Computed values

| formula | symmetry | functional | remark | enthalpy of mixing ΔH_mix from the R-3m end members Mg2Pt3Si and Zn2Pt3Si [meV/atom] |
|---|---|---|---|---|
| ordered Mg0.5Zn1.5Pt3Si | #160 | DFT-PBEsol | doubtful: the cell and its end members may not have kept one structure | -6.033 |